Relaxed structures from a DFT study of the etch step (*O)SiF3 + HF(g) + NH3(g) → *OH + NH3(g) + SiF4(g) (HF breaking the last Si-O back bond, with NH3 as the proton's relay; once the site has reacted with 2 HF) on amorphous SiO2 with 1.4 free OH per nm²

They can include metastable forms, forms that only their symmetry keeps from distorting, and reference structures, such as a clean host or a free molecule. Many lattices were held, and may come from another functional. Learned potentials proposed many of the starting structures, and made any amorphous part.

A slab (10 H, 57 O and 28 Si atoms), relaxed in r2SCAN+rVV10 with the first 34 atoms held:
95
Lattice="12.0481 0 0 -0.1842 12.0409 0 0 0 25" pbc="T T F"
H 6.495 8.504 6
H 1.397 2.37 6.221
H 5.891 4.253 6.189
H 11.44 11.547 6.235
O 0.269 11.591 6.618
O 0.771 2.226 6.933
O 8.161 3.645 7.092
H 10.633 4.226 7.212
Si 6.606 3.958 7.436
Si 6.571 8.685 7.449
Si 0.771 0.764 7.654
O 7.192 10.182 7.744
H 2.94 4.14 7.884
Si 9.444 3.98 8.027
O 5.941 2.668 8.148
O 7.549 7.546 8.092
O 5.076 8.57 8.086
O 2.237 0.405 8.21
O 6.488 5.182 8.481
O 9.145 0.083 8.704
O 11.695 0.874 8.784
O 9.067 5.368 8.81
O 3.884 10.753 8.875
O 9.703 2.679 8.951
Si 7.654 6.183 8.968
Si 7.948 10.878 9.001
Si 3.326 0.06 9.347
Si 10.2 1.178 9.301
Si 4.285 9.267 9.312
O 8.806 9.659 9.647
O 2.968 8.441 9.835
O 6.863 11.426 10.101
O 5.329 9.28 10.562
O 2.308 11.819 10.685
Si 3.037 4.287 9.375
O 4.467 1.139 9.631
Si 5.36 2.46 9.622
O 3.094 5.88 9.562
O 4.414 3.695 10.026
O 1.811 3.647 10.232
O 6.682 2.337 10.54
O 7.34 6.423 10.539
Si 2.884 7.048 10.63
O 10.342 1.044 10.883
O 1.461 6.92 11.344
Si 9.113 9.449 11.265
O 9.068 3.188 11.598
O 11.725 3.165 11.663
Si 1.277 3.348 11.748
O 4.142 7.091 11.678
O 10.555 10.025 11.678
Si 7.041 11.525 11.704
Si 7.661 2.445 11.788
O 8.996 7.906 11.802
Si 10.417 2.293 11.93
Si 5.03 8.447 11.941
Si 7.651 6.987 12.025
O 7.963 10.268 12.072
Si 1.965 0.291 12.15
O 8.108 0.848 12.187
O 1.947 1.935 12.238
H 10.771 6.79 12.481
O 6.435 7.946 12.528
O 0.286 11.786 12.479
O 11.339 6.024 12.628
O 5.715 11.77 12.585
O 1.529 4.673 12.696
Si 0.893 6.204 12.694
O 4.181 9.389 12.899
O 6.837 3.003 13.017
Si 11.217 10.722 13.009
O 7.753 5.831 13.155
O 2.807 11.704 13.239
H 4.868 5.938 13.259
O 10.292 1.647 13.372
O -0.059 9.528 13.798
Si 9.084 0.586 13.947
O 1.325 7.219 13.899
Si 3.53 10.433 13.945
O 9.993 11.352 13.901
O 5.214 5.447 14.013
Si 5.952 11.97 14.245
O 7.544 11.63 14.389
Si 6.769 5.51 14.458
Si 7.054 2.605 14.593
Si 1.066 8.676 14.62
O 2.425 9.567 14.746
O 5.904 1.451 14.815
O 4.775 11.016 14.845
O 8.47 1.869 14.858
O 7.001 4.077 15.256
O 7.155 6.691 15.497
O 0.6 8.44 16.147
H 11.915 7.844 16.314
H 6.765 6.668 16.373

A slab (4 F, 13 H, 1 N, 57 O and 29 Si atoms), relaxed in r2SCAN+rVV10 with the first 34 atoms held:
104
Lattice="12.0481 0 0 -0.1842 12.0409 0 0 0 25" pbc="T T F"
H 6.495 8.504 6
H 1.397 2.37 6.221
H 5.891 4.253 6.189
H 11.44 11.547 6.235
O 0.269 11.591 6.618
O 0.771 2.226 6.933
O 8.161 3.645 7.092
H 10.633 4.226 7.212
Si 6.606 3.958 7.436
Si 6.571 8.685 7.449
Si 0.771 0.764 7.654
O 7.192 10.182 7.744
H 2.94 4.14 7.884
Si 9.444 3.98 8.027
O 5.941 2.668 8.148
O 7.549 7.546 8.092
O 5.076 8.57 8.086
O 2.237 0.405 8.21
O 6.488 5.182 8.481
O 9.145 0.083 8.704
O 11.695 0.874 8.784
O 9.067 5.368 8.81
O 3.884 10.753 8.875
O 9.703 2.679 8.951
Si 7.654 6.183 8.968
Si 7.948 10.878 9.001
Si 3.326 0.06 9.347
Si 10.2 1.178 9.301
Si 4.285 9.267 9.312
O 8.806 9.659 9.647
O 2.968 8.441 9.835
O 6.863 11.426 10.101
O 5.329 9.28 10.562
O 2.308 11.819 10.685
Si 3.048 4.292 9.373
O 4.471 1.135 9.634
Si 5.364 2.457 9.623
O 3.119 5.883 9.558
O 4.42 3.692 10.031
O 1.82 3.648 10.227
O 6.686 2.328 10.549
O 7.323 6.415 10.533
Si 2.876 7.045 10.63
O 10.348 1.053 10.887
O 1.444 6.88 11.317
Si 9.113 9.448 11.263
O 9.079 3.197 11.6
O 11.749 3.177 11.687
O 4.123 7.1 11.692
O 10.552 10.048 11.655
Si 7.04 11.527 11.703
Si 7.669 2.457 11.79
Si 1.309 3.36 11.752
O 8.967 7.923 11.785
Si 10.436 2.308 11.918
Si 5.025 8.445 11.944
Si 7.654 6.991 12.009
Si 1.967 0.294 12.148
O 7.969 10.283 12.076
O 8.128 0.854 12.206
O 1.966 1.939 12.241
O 6.428 7.936 12.533
O 0.277 11.817 12.464
O 11.36 6.075 12.63
O 5.718 11.805 12.583
O 1.588 4.671 12.702
Si 0.9 6.205 12.699
O 4.199 9.406 12.906
O 6.85 3.01 13.027
Si 11.227 10.725 12.981
O 7.749 5.813 13.118
O 2.791 11.695 13.246
O 10.303 1.683 13.381
H 4.957 6.006 13.463
H 10.817 6.037 13.459
O -0.031 9.553 13.767
Si 9.071 0.571 13.91
O 1.384 7.231 13.879
O 10 11.37 13.872
Si 3.524 10.428 13.956
Si 5.947 11.983 14.247
O 5.326 5.644 14.274
O 7.538 11.632 14.387
Si 6.918 5.542 14.517
Si 7.082 2.61 14.598
Si 1.062 8.672 14.606
O 5.925 1.469 14.83
F 10.079 5.819 14.849
O 2.432 9.555 14.765
O 4.767 11.039 14.847
O 8.495 1.854 14.864
H 10.635 2.94 14.912
H 10.421 4.751 15.248
O 7.127 4.08 15.267
N 10.757 3.643 15.648
O 7.425 6.639 15.596
H 11.721 3.644 15.965
O 0.515 8.417 16.1
F 9.591 8.075 16.171
H 11.632 8.179 16.182
H 10.156 3.383 16.424
Si 8.503 7.056 16.687
F 9.203 5.835 17.394
F 7.747 7.831 17.827

A slab (3 F, 9 H, 57 O and 29 Si atoms), relaxed in r2SCAN+rVV10 with the first 34 atoms held:
98
Lattice="12.0481 0 0 -0.1842 12.0409 0 0 0 25" pbc="T T F"
H 6.495 8.504 6
H 1.397 2.37 6.221
H 5.891 4.253 6.189
H 11.44 11.547 6.235
O 0.269 11.591 6.618
O 0.771 2.226 6.933
O 8.161 3.645 7.092
H 10.633 4.226 7.212
Si 6.606 3.958 7.436
Si 6.571 8.685 7.449
Si 0.771 0.764 7.654
O 7.192 10.182 7.744
H 2.94 4.14 7.884
Si 9.444 3.98 8.027
O 5.941 2.668 8.148
O 7.549 7.546 8.092
O 5.076 8.57 8.086
O 2.237 0.405 8.21
O 6.488 5.182 8.481
O 9.145 0.083 8.704
O 11.695 0.874 8.784
O 9.067 5.368 8.81
O 3.884 10.753 8.875
O 9.703 2.679 8.951
Si 7.654 6.183 8.968
Si 7.948 10.878 9.001
Si 3.326 0.06 9.347
Si 10.2 1.178 9.301
Si 4.285 9.267 9.312
O 8.806 9.659 9.647
O 2.968 8.441 9.835
O 6.863 11.426 10.101
O 5.329 9.28 10.562
O 2.308 11.819 10.685
Si 3.037 4.287 9.376
O 4.467 1.139 9.632
Si 5.361 2.46 9.622
O 3.093 5.88 9.568
O 4.414 3.696 10.027
O 1.813 3.647 10.235
O 6.683 2.339 10.539
O 7.321 6.416 10.536
Si 2.887 7.049 10.634
O 10.345 1.045 10.883
Si 9.115 9.449 11.263
O 1.47 6.924 11.359
O 9.071 3.19 11.598
O 11.726 3.169 11.663
O 4.152 7.093 11.678
O 10.554 10.024 11.686
Si 7.045 11.525 11.704
Si 7.663 2.445 11.785
Si 1.279 3.347 11.751
O 8.999 7.896 11.764
Si 10.42 2.295 11.929
Si 5.036 8.45 11.945
Si 7.657 6.987 12.011
O 7.963 10.264 12.073
Si 1.964 0.288 12.152
O 8.11 0.85 12.182
O 1.946 1.933 12.24
H 10.783 6.806 12.523
O 6.445 7.947 12.537
O 0.286 11.783 12.481
O 11.346 6.032 12.646
O 5.721 11.77 12.59
O 1.532 4.673 12.7
Si 0.902 6.206 12.709
O 4.197 9.39 12.912
O 6.84 3.01 13.014
Si 11.219 10.719 13.017
O 7.758 5.829 13.145
H 4.876 5.931 13.229
O 2.806 11.698 13.236
O 10.298 1.646 13.37
O -0.053 9.526 13.801
O 1.334 7.219 13.915
O 10 11.355 13.913
Si 9.093 0.59 13.953
O 5.214 5.499 14.021
Si 3.534 10.435 13.952
Si 5.956 11.975 14.251
Si 6.768 5.5 14.441
O 7.551 11.639 14.389
Si 7.062 2.609 14.59
F 8.802 8.397 14.616
Si 1.07 8.679 14.632
O 5.912 1.459 14.814
O 2.432 9.566 14.751
O 4.771 11.033 14.848
O 8.479 1.879 14.856
O 7.014 4.089 15.243
O 7.114 6.642 15.547
Si 7.855 8.02 15.819
F 6.823 9.175 16.035
O 0.601 8.455 16.158
H 11.872 7.924 16.34
F 8.766 7.921 17.092

A slab (4 F, 13 H, 1 N, 57 O and 29 Si atoms), relaxed in r2SCAN+rVV10 with the first 34 atoms held:
104
Lattice="12.0481 0 0 -0.1842 12.0409 0 0 0 25" pbc="T T F"
H 6.495 8.504 6
H 1.397 2.37 6.221
H 5.891 4.253 6.189
H 11.44 11.547 6.235
O 0.269 11.591 6.618
O 0.771 2.226 6.933
O 8.161 3.645 7.092
H 10.633 4.226 7.212
Si 6.606 3.958 7.436
Si 6.571 8.685 7.449
Si 0.771 0.764 7.654
O 7.192 10.182 7.744
H 2.94 4.14 7.884
Si 9.444 3.98 8.027
O 5.941 2.668 8.148
O 7.549 7.546 8.092
O 5.076 8.57 8.086
O 2.237 0.405 8.21
O 6.488 5.182 8.481
O 9.145 0.083 8.704
O 11.695 0.874 8.784
O 9.067 5.368 8.81
O 3.884 10.753 8.875
O 9.703 2.679 8.951
Si 7.654 6.183 8.968
Si 7.948 10.878 9.001
Si 3.326 0.06 9.347
Si 10.2 1.178 9.301
Si 4.285 9.267 9.312
O 8.806 9.659 9.647
O 2.968 8.441 9.835
O 6.863 11.426 10.101
O 5.329 9.28 10.562
O 2.308 11.819 10.685
Si 3.055 4.293 9.37
O 4.472 1.134 9.633
Si 5.366 2.455 9.623
O 3.136 5.885 9.551
O 4.422 3.689 10.032
O 1.821 3.654 10.218
O 6.693 2.331 10.539
O 7.317 6.402 10.537
Si 2.876 7.042 10.623
O 10.353 1.057 10.885
O 1.436 6.852 11.294
Si 9.117 9.453 11.263
O 9.083 3.205 11.594
O 11.753 3.186 11.683
Si 1.315 3.356 11.742
O 4.114 7.107 11.697
O 8.976 7.915 11.745
O 10.553 10.051 11.666
Si 7.05 11.533 11.704
Si 7.674 2.46 11.781
Si 10.439 2.313 11.915
Si 5.023 8.451 11.948
Si 7.664 6.996 12.003
Si 1.967 0.293 12.148
O 7.971 10.284 12.077
O 8.13 0.864 12.196
O 1.973 1.94 12.233
O 6.428 7.929 12.533
O 0.274 11.829 12.459
O 5.731 11.801 12.591
O 1.599 4.665 12.696
O 11.385 6.035 12.75
Si 0.932 6.203 12.704
O 4.207 9.406 12.926
O 6.849 3.026 13.009
Si 11.231 10.734 12.99
O 7.782 5.839 13.143
O 2.791 11.692 13.243
H 4.91 5.977 13.341
O 10.309 1.697 13.376
H 10.92 6.39 13.541
O 1.439 7.257 13.84
O -0.003 9.564 13.756
Si 9.094 0.604 13.923
O 10.011 11.388 13.882
Si 3.529 10.437 13.97
O 5.273 5.555 14.128
Si 5.958 11.995 14.253
O 7.556 11.673 14.4
Si 6.846 5.549 14.477
F 8.665 8.618 14.531
Si 7.068 2.632 14.583
Si 1.078 8.675 14.603
H 11.286 3.811 14.692
O 5.924 1.486 14.82
O 2.435 9.575 14.792
O 8.5 1.912 14.854
O 4.769 11.062 14.851
O 7.094 4.108 15.247
F 10.447 6.533 15.158
H 9.806 3.577 15.33
H 10.504 5.377 15.315
N 10.657 4.135 15.423
O 7.269 6.656 15.582
Si 7.91 8.099 15.806
H 11.75 7.77 16.037
O 0.487 8.344 16.062
F 6.763 9.129 16.112
H 11.08 3.91 16.319
F 8.877 8.108 17.036

A slab (3 F, 9 H, 57 O and 29 Si atoms), relaxed in r2SCAN+rVV10 with the first 34 atoms held:
98
Lattice="12.0481 0 0 -0.1842 12.0409 0 0 0 25" pbc="T T F"
H 6.495 8.504 6
H 1.397 2.37 6.221
H 5.891 4.253 6.189
H 11.44 11.547 6.235
O 0.269 11.591 6.618
O 0.771 2.226 6.933
O 8.161 3.645 7.092
H 10.633 4.226 7.212
Si 6.606 3.958 7.436
Si 6.571 8.685 7.449
Si 0.771 0.764 7.654
O 7.192 10.182 7.744
H 2.94 4.14 7.884
Si 9.444 3.98 8.027
O 5.941 2.668 8.148
O 7.549 7.546 8.092
O 5.076 8.57 8.086
O 2.237 0.405 8.21
O 6.488 5.182 8.481
O 9.145 0.083 8.704
O 11.695 0.874 8.784
O 9.067 5.368 8.81
O 3.884 10.753 8.875
O 9.703 2.679 8.951
Si 7.654 6.183 8.968
Si 7.948 10.878 9.001
Si 3.326 0.06 9.347
Si 10.2 1.178 9.301
Si 4.285 9.267 9.312
O 8.806 9.659 9.647
O 2.968 8.441 9.835
O 6.863 11.426 10.101
O 5.329 9.28 10.562
O 2.308 11.819 10.685
Si 3.037 4.288 9.376
O 4.467 1.138 9.631
Si 5.36 2.46 9.622
O 3.098 5.881 9.565
O 4.413 3.695 10.027
O 1.813 3.65 10.236
O 6.679 2.34 10.545
O 7.322 6.41 10.538
Si 2.888 7.048 10.634
O 10.342 1.043 10.883
Si 9.117 9.45 11.262
O 1.468 6.917 11.353
O 9.07 3.189 11.599
O 11.726 3.167 11.663
O 4.15 7.092 11.681
O 10.557 10.024 11.683
Si 7.044 11.525 11.704
Si 7.662 2.447 11.789
Si 1.279 3.348 11.753
O 9.002 7.895 11.755
Si 10.42 2.293 11.929
Si 5.035 8.448 11.943
Si 7.66 6.99 12.008
O 7.966 10.267 12.071
Si 1.966 0.288 12.153
O 8.109 0.851 12.187
O 1.948 1.933 12.24
H 10.787 6.806 12.482
O 6.446 7.946 12.53
O 0.287 11.784 12.481
O 11.345 6.035 12.644
O 5.72 11.773 12.589
O 1.531 4.672 12.703
Si 0.902 6.207 12.707
O 4.199 9.388 12.914
O 6.844 3.016 13.021
Si 11.222 10.718 13.016
O 7.773 5.837 13.149
O 2.808 11.697 13.239
H 4.914 5.976 13.317
O 10.297 1.645 13.37
O -0.051 9.525 13.799
O 1.339 7.222 13.908
O 10.001 11.352 13.911
Si 9.094 0.584 13.951
Si 3.534 10.431 13.955
O 5.259 5.586 14.127
Si 5.958 11.977 14.25
O 7.55 11.632 14.391
Si 6.828 5.52 14.479
F 8.758 8.496 14.515
Si 7.072 2.61 14.595
Si 1.067 8.676 14.634
O 5.918 1.461 14.816
O 2.432 9.563 14.756
O 4.779 11.025 14.849
O 8.483 1.87 14.861
O 7.047 4.088 15.254
O 7.266 6.638 15.582
Si 8.206 7.888 15.858
O 0.584 8.445 16.154
H 11.806 7.987 16.329
F 7.436 8.998 16.641
F 9.476 7.484 16.698
